Calculated properties

According to SevenNet-l3i5 (machine-learned potential), Au2 Mn1(0 0 1) surface in I4/mmm (thickness t = 4.3 Å) has an E_surf of 1.17 J/m².

At the GGA-PBE level, B1 indium nitride(1 1 0) surface (thickness t = 11.5 Å) shows an E_surf of 1.47 J/m².

At the r²SCAN level, Ca1 N1 Sr1(1 1 0) surface in P2/m (thickness t = 9.5 Å) shows an E_surf of 0.61 J/m².

According to GGA-PBE, barium hydride(0 1 0) surface in Pnma (thickness t = 6.2 Å) (remark: doubtful: it includes the strain energy of another functional's geometry) has an E_surf of 0.45 J/m².

According to GGA-PBEsol, the (110) surface of chalcopyrite ZnSnP2 in I-42d (6.0 Å film) has an E_surf of 0.85 J/m².

At the GGA-PBEsol level, the (110) surface of fluorite-type CoSi2 in Fm-3m (9.4 Å film) shows an E_surf of 1.99 J/m².

According to PBEsol+D3(BJ), titanium(III) oxide(0001) surface in R-3c (thickness t = 4.6 Å) has an E_surf of 1.84 J/m².

According to GGA-PBEsol, nickel monosilicide(1 1 0) surface in Pmmn (thickness t = 4.4 Å) has an E_surf of 1.23 J/m².

According to r2SCAN+D3(BJ), As4 Cd1 In4 S1(11-20) surface in R3m (thickness t = 6.5 Å) (remark: doubtful: it includes the strain energy of another functional's geometry) has an E_surf of 0.68 J/m².

According to PET-OMat-S (machine-learned potential), Nb2 Si6 V1(0 0 1) surface in C222 (thickness t = 6.5 Å) has an E_surf of 1.89 J/m².

According to GGA-PBEsol, the (10-10) surface of Ta2WN3 in P-62m (8.9 Å film) has an E_surf of 2.77 J/m².

According to GGA-PBEsol, C1 Ge5 Si2(11-20) surface in P3m1 (thickness t = 7.5 Å) has an E_surf of 0.54 J/m².

According to GGA-PBEsol, Nb1 O5 Ta1(0 1 0) surface in Cm (thickness t = 5.8 Å) has an E_surf of 0.72 J/m².

According to GGA-PBEsol, Al1 C2 V1(10-10) surface in P63mc (thickness t = 5.7 Å) has an E_surf of 1.67 J/m².

According to GGA-PBEsol, cadmium oxide(1 1 0) surface in Fm-3m (thickness t = 8.3 Å) has an E_surf of 1.37 J/m². As measured, CdO (Fm-3m) has a mean surface energy of 0.5 J/m² (rough surface enthalpy from heat of dissolution of powder, heat of solution calorimetry).

According to GGA-PBEsol, FeB-type YNi(0 0 1) surface (thickness t = 5.5 Å) (remark: doubtful: it includes the strain energy of another functional's geometry) has an E_surf of 1.32 J/m².

At the GGA-PBE level, Al1 Li2 Pd1(1 1 0) surface in F-43m (thickness t = 8.6 Å) shows an E_surf of 1.00 J/m².

According to WC, NiAs-type PtSn(10-10) surface (thickness t = 3.6 Å) (remark: doubtful: it includes the strain energy of another functional's geometry) has an E_surf of 1.14 J/m².

At the MACE-MPA-0 (machine-learned potential) level, the (100) surface of Ba2CaB2O6 in C2/m (12.6 Å film) shows an E_surf of 0.93 J/m².

At the GGA-PBE level, Ga3 In1 Sb4(11-20) surface in R3m (thickness t = 11.2 Å) shows an E_surf of 0.38 J/m².

At the GGA-PBEsol level, a (1 1 0) slab of orthorhombic tridymite (silica) in C2221 (thickness t = 13.1 Å) (remark: doubtful: it includes the strain energy of another functional's geometry) shows an E_surf of 1.83 J/m². Experiment gives SiO2 (phase not stated) a mean surface energy of 0.307 J/m² (silica).

At the SevenNet-l3i5 (machine-learned potential) level, rock salt lead sulfide(1 1 0) surface (thickness t = 8.3 Å) shows an E_surf of 0.22 J/m².

According to GGA-PBEsol, Hf2 N3 Nb1(0 0 1) surface in Immm (thickness t = 9.5 Å) has an E_surf of 2.92 J/m².

According to GGA-PBE, Cd1 Pt2 Sr2(1 0 0) surface in Immm (thickness t = 6.8 Å) has an E_surf of 0.74 J/m².

According to PET-OMat-S (machine-learned potential), Mg4 S1 Se3(11-20) surface in P-6m2 (thickness t = 11.1 Å) has an E_surf of 0.40 J/m².

According to CHGNet 0.3.0 (machine-learned potential), the (100) surface of CrAs in Pnma (8.4 Å film) (remark: doubtful: the cells may differ in a second way, such as a distortion that only some of them made, so their differences needn't come from the stated change) has an E_surf of 0.96 J/m².

According to SCAN, zinc blende boron phosphide(1 1 0) surface (thickness t = 9.6 Å) (remark: doubtful: it includes the strain energy of another functional's geometry) has an E_surf of 2.14 J/m².

At the revTPSS level, As2 Ga1 In2 P1(0 1 0) surface in Cm (thickness t = 4.2 Å) (remark: doubtful: it includes the strain energy of another functional's geometry) shows an E_surf of 0.44 J/m².

According to GGA-PBEsol, O5 Ta1 V1(0 1 0) surface in P21/m (thickness t = 3.7 Å) has an E_surf of 0.52 J/m².

At the r²SCAN level, the (110) surface of AgCd in Pm-3m (4.7 Å film) shows an E_surf of 0.74 J/m².

According to r²SCAN, the (11-20) surface of Ag in R-3m (7.1 Å film) has an E_surf of 1.05 J/m². In experiments on Ag (Fm-3m), the mean surface energy is 1.14 J/m² (crystal-vapour).

According to r²SCAN, the (001) surface of LaNbO4 in I41/a (11.7 Å film) has an E_surf of 0.81 J/m².